TiAl3-type InPd3 (+3.6% shear strain between [100] and [001]) was studied in PET-OMat-S (machine-learned potential), where its energy relative to the unstrained cell equals 4.927 meV/atom and its shear stress equals 2.658 GPa. TiNb3S4Se4 (P3m1) (at 1.5 GPa) was studied in rVV10, where its volume equals 21 Å³/atom. WZn12 (Im-3) was studied in r²SCAN, where its density equals 8.152 g/cm³, its mean distance to the nearest neighbour equals 2.676 Å, its lattice constant a equals 7.334 Å and its mean distance from the W site to its 12 nearest neighbours equals 2.676 Å. CoGeV (Pnma) (+2% biaxial strain in the (100) plane) was studied in r²SCAN, where its longest distance from Ge to its first shell of neighbours equals 2.619 Å and its strain normal to the (100) plane equals -1.859 %. Within HSE06, Cs2InCl5 (P4/mmm) is found to have a volume of 37 Å³/atom. BiGe2Sc3Te8 (Pm) was studied in r2SCAN+rVV10, where its density equals 5.894 g/cm³, its mean distance to the nearest neighbour equals 2.877 Å, its lattice constant a equals 7.211 Å, its lattice constant b equals 4.134 Å, its lattice constant c equals 14.47 Å and its β of the conventional cell equals 99.45 °. Within HSE06, Ag2ZnSiO4 (Pc) (+0.5% biaxial strain in the (010) plane) is found to have a theoretical band gap of 2.3 eV. Within HSE06, ilmenite-type LiNbO3 (R-3) (+2.25% uniaxial strain along [1-100], other dimensions held) is found to have a theoretical smallest direct gap of 5.525 eV, an energy relative to the unstrained cell of 3.527 meV/atom and a uniaxial stress, positive in tension of 4.931 GPa. In experiments on unstrained LiNbO3 (R3c), the smallest direct gap is 3.9 eV (single crystal, 298 K, direct transition). Within r²SCAN, Cd3Mg2S3Te2 (R3m) is found to have a theoretical smallest direct gap of 0.636 eV. Within r2SCAN+rVV10, S2Se8Ti5 (C2/m) is found to have a mean distance from the Ti site to its 6 nearest neighbours of 2.526 Å. SeTe4Zn5 (Cm) (+3% uniaxial strain along [001], other dimensions held) was studied in HSE06, where its theoretical band gap equals 1.9 eV. Within HSE06, Co4FeZr (F-43m) is found to have a net moment of 1.5 μB/atom. AgCdLiS4Si (I-4) was studied in MACE-MPA-0 (machine-learned potential), where its shear modulus (Hill average) equals 17.38 GPa, its Young's modulus (Hill average) equals 46.17 GPa, its elastic constant C11 equals 63.26 GPa, its elastic constant C12 equals 42.23 GPa, its elastic constant C13 equals 34.72 GPa and its elastic constant C33 equals 55.44 GPa. Within PBEsol, Cd5Cu (Cmmm) (at 2 GPa) is found to have a volume of 18 Å³/atom. Within r²SCAN, Gd6GeSe2Te3 (C2/m) (remark: not the ground state) is found to have a density of states within about 0.4 eV of the Fermi level of 0.600 states/eV per atom, a spin polarisation near the Fermi level of -27.83 %, a shear modulus (Hill average) of 36.60 GPa, a Young's modulus (Hill average) of 92.58 GPa, a largest spin moment on one atom of 7.104 μB and a Poisson's ratio (Hill average) of 0.265. MgMnNb6 (Pm-3) (-0.8% uniaxial strain along [111]) was studied in HSE06, where its volume equals 17 Å³/atom. W2TiMoTe8 (P3m1) (+0.8% uniaxial strain along [1-100]) was studied in r2SCAN+rVV10, where its density of states within about 0.4 eV of the Fermi level equals 0.220 states/eV per atom, its energy relative to the unstrained cell equals 0.484 meV/atom and its uniaxial stress, positive in tension equals 0.823 GPa. Within r2SCAN+D3(BJ), Mo2NbSe4Te2 (P-6m2) (+1.6% uniaxial strain along [11-20]) is found to have a lattice constant a of 3.373 Å, a density of 6.824 g/cm³, a mean distance to the nearest neighbour of 2.615 Å, a shortest distance from Te to its first shell of neighbours of 2.775 Å, a longest distance from Te to its first shell of neighbours of 2.790 Å and a mean transverse strain of -0.537 %. H6NaPbRh (F-43m) was studied in WC, where its lowest optical phonon at the zone centre (negative if imaginary) equals 86.50 cm⁻¹. Within r2SCAN+SOC, Cd3S2Se (R3m) is found to have a hole mass (harmonic mean over directions) of 0.337 m_e. Within r²SCAN, Ag2Sn (Cmcm) (on the lattice of Ag2Al) is found to have a theoretical band gap of 0.0 eV. Within r²SCAN, Al2Cu4Ni (R-3m) is found to have a lattice constant a of 2.649 Å, a lattice constant c of 42.19 Å, a density of 7.130 g/cm³, a mean distance to the nearest neighbour of 2.500 Å, a shortest distance from Al to its first shell of neighbours of 2.470 Å and a longest distance from Al to its first shell of neighbours of 2.649 Å. Cd6Se5Te (P-3m1) was studied in PET-OMAD-S (machine-learned potential), where its energy of formation equals -0.4 eV/atom. BiCo2MgO6 (R3) (-1% biaxial strain in the (0001) plane) was studied in PET-OMAD-S (machine-learned potential), where its volume equals 10 Å³/atom. C10H6Tl2F4N4 (C2/m) (at 3 GPa) was studied in rVV10, where its mean electron mass equals 1.33 m_e. GaHgMn2 (P4/mmm) was studied in PET-OMat-S (machine-learned potential) (remark: without LO-TO splitting), where its top optical phonon equals 219 cm-1. Al5Bi7Ga2 (R3m) was studied in r²SCAN, where its volume equals 32 Å³/atom. Within PET-OMat-S+D3(BJ) (machine-learned potential), Cd5HgSe4Te2 (P3m1) is found to have an elastic constant C44 of 11.32 GPa, a Poisson's ratio (Hill average) of 0.369, a longitudinal speed of sound in a polycrystal of 3.230 km/s, a transverse speed of sound in a polycrystal of 1.472 km/s and an elastic Debye temperature of 157.6 K. HgPb3Te4 (P4/mmm) was studied in LDA, where its reflectance at 589 nm equals 67.87 %, its refractive index at 589 nm equals 4.169, its extinction coefficient at 589 nm equals 5.019, its refractive index at 193 nm equals 1.436 and its extinction coefficient at 193 nm equals 1.775. Within PBEsol, Pt5W (P4/mmm) is found to have an elastic constant C44 of 95.63 GPa, a Poisson's ratio (Hill average) of 0.353, a longitudinal speed of sound in a polycrystal of 4.441 km/s, a transverse speed of sound in a polycrystal of 2.117 km/s and an elastic Debye temperature of 287.1 K. Within PBEsol, HgPb2ZnSeTe3 (Pmm2) is found to have a theoretical band gap of 0.2 eV. Within PBE0-1/3, BrO4Sc3 (P4/mmm) is found to have a theoretical smallest direct gap of 4.587 eV.